Calculated properties

Q: What does LC-ωPBE-D3(BJ)/SMD//B3LYP-D4 with no outer waters give for the [InF(OH)(H2O)4]⁺(aq) → [InF(OH)(H2O)3]⁺(aq) step (octahedral → TBP, both in the singlet state) (stoichiometry completed with H₂O(l)) (remark: not checked against measurements)?
A: The standard-state Gibbs free energy change (25 °C) is 10.3 kJ mol⁻¹.

Q: What does r2SCAN+rVV10//rev-vdW-DF2 give for atomic Cl adsorbed on Ni(111) (remark: the same calculation in rev-vdW-DF2 missed its lab check)?
A: The adsorption energy E_ads (negative = bound) is -3.95 eV and the ΔE_form (ref. HCl(g) and H2(g)) is -1.68 eV.